Calculated properties

Si dangling bond (backed by two O and one Ge) near the interface of SiO2 on Ge(001), 1.1 Å into the amorphous SiO2 from interface 2, total charge +1, reaction: Si-H + H in a bond of the channel → bare Si + H2 by DFT (r2SCAN) (remark: one path at one site in one model; the bonds that change differ from those named; the same calculation in HSE06 missed its lab check) → ΔE_IS relative to a lone neutral dangling bond, H2 gas and a hole at E_v of Ge -0.59 eV, ΔE of the final state (reference: dangling bond alone at q = 0, free H2, one hole at the Ge VBM) -1.04 eV